Simulation summary

1. SrPbSe₂(112̄0) surface in R3̄m, no. 166, 6.5 Å film: r²SCAN ionization potential 3.97 eV
2. Ti2Pt2Se7Te in Pm, Ga substituting for Pt (next to 5 Se and 1 Te), 1 in 4: r²SCAN+rVV10 average DOS within approximately ±0.4 eV of the Fermi level 0.412 states/eV per atom
3. ScInGaAl₂N₅ in C222₁, no. 20: MS0 (remark: doubtful) m_h* (harmonic average over directions) 2.171 mₑ
4. VMn₂Co in Fm3̄m, no. 225: MACE-MPA-0 (machine-learned potential) bulk modulus B_0 96 GPa
5. Ca₂Pd₂Cu in Immm, no. 71, neutral palladium-site vacancy (V_Pd), 30-atom cell, from the pure elements: PET-MAD-S 1.6 (machine-learned potential) formation enthalpy 1.97 eV
6. BaAuSn in Imm2, neutral Au vacancy, 24-atom cell: r²SCAN average DOS within approximately ±0.4 eV of the Fermi level 0.282 states/eV per atom
7. MgZn2WO6 in R3, neutral H interstitial, 40-atom cell, from the pure elements: r²SCAN+D3(BJ)-ATM formation enthalpy 0.83 eV
8. ordered Zr₀.₂Ti₀.₈Se₂ in P3̄m1, no. 164, neutral selenium-site vacancy (V_Se) (site 2 of 5), 45-atom cell, from the pure elements: HSE06+D3(BJ) (remark: doubtful: it includes the strain energy of another functional's geometry) formation enthalpy 2.98 eV
9. Ti₃Ir₂Sn₃ in P6̄2m, no. 189, hafnium on the titanium site (Hf_Ti), 1 in 9: LDA average DOS within approximately ±0.4 eV of the Fermi level 0.735 states/eV per atom
10. Ru₅CuAl₆ in Immm, no. 71, neutral nitrogen interstitial defect (Nᵢ), 24-atom cell: HSE12s average DOS within approximately ±0.4 eV of the Fermi level 0.198 states/eV per atom
11. InCl₃ in C2/m, no. 12: rev-vdW-DF2 ΔH_f -1.25 eV atom⁻¹; vs observed: formation enthalpy -1.39 eV/atom (298 K)
12. Cd3HgGe2Te8 in C2: r²SCAN+rVV10 (remark: doubtful: it includes the strain energy of another functional's geometry) ΔH_f -0.24 eV atom⁻¹